First-principles data

orthorhombic In2CoZr4Hf2 (#38) by r²SCAN → formation energy -0.27 eV per atom
HfFe4Ni (F-43m) by rVV10 (remark: doubtful: it includes the strain energy of another functional's geometry) → formation energy -0.14 eV per atom
Li2NiCu9 (P-3m1) by r²SCAN → formation energy 0.00 eV per atom
hexagonal GaZn2Y (#194) by r2SCAN+D3(BJ)-ATM → formation energy -0.45 eV per atom
trigonal Na7KO4 (#156) by HSE06 → formation energy -1.03 eV per atom
hexagonal Zr4C2SbS (#187) by HSE06 (remark: doubtful: it includes the strain energy of another functional's geometry) → formation energy -1.25 eV per atom
CaGe2O5 (Pbam) by r2SCAN+rVV10 (remark: doubtful: it includes the strain energy of another functional's geometry) → formation energy -2.38 eV per atom
tetragonal AlCuBaSi2 (#119) by r2SCAN+rVV10 → formation energy -0.34 eV per atom
rhombohedral Ni3Ge2 (#166) by SevenNet-l3i5 (machine-learned potential) → formation energy -0.33 eV per atom
VSe5 (Cmcm), sheet, 1 layer by r2SCAN+rVV10 (remark: doubtful: it includes the strain energy of another functional's geometry) → formation energy -0.35 eV per atom
cubic CuRuYLa (#216) by WC (remark: doubtful: it includes the strain energy of another functional's geometry) → formation energy -0.18 eV per atom
tetragonal NiPt4Co (#123) by r²SCAN → formation energy -0.14 eV per atom
Bi5Se8 (F-43m) by OFR2 (remark: doubtful: it includes the strain energy of another functional's geometry) → formation energy -0.29 eV per atom
tetragonal PtRu4Sc5 (#123) by PET-OMat-S (machine-learned potential) → formation energy -0.68 eV per atom
Pt5NiCu6 (Immm) by rMS-RPBEl (remark: doubtful: it includes the strain energy of another functional's geometry) → formation energy -0.10 eV per atom
InAl2 (P-3m1) by WC (remark: doubtful: it includes the strain energy of another functional's geometry) → formation energy 0.14 eV per atom
monoclinic Nb2PdTe4Se2 (#8) by HSE06 (remark: doubtful: it includes the strain energy of another functional's geometry) → formation energy -0.63 eV per atom
orthorhombic Cu2NaKS2 (#44) by HSE06 → formation energy -0.79 eV per atom
tetragonal tetrapalladium sulfide (#114) by SevenNet-l3i5 (machine-learned potential) → formation energy -0.18 eV per atom [experimental value: formation enthalpy -67 kJ/mol (298 K)]
tetragonal Ir2V5Zr (#115) by PET-MAD-S 1.6 (machine-learned potential) → formation energy -0.43 eV per atom
hexagonal GaPd2Sc (#194) by r2SCAN+SOC (remark: doubtful: it includes the strain energy of another functional's geometry) → formation energy -0.88 eV per atom
monoclinic FrAsSe3 (#4) by PBEsol → formation energy -0.46 eV per atom
orthorhombic In5PAs2Sb2 (#44) by r²SCAN → formation energy -0.31 eV per atom
monoclinic Sn3TaS2Se6 (#10), freestanding sheet, 1 layer by rVV10 → formation energy -0.34 eV per atom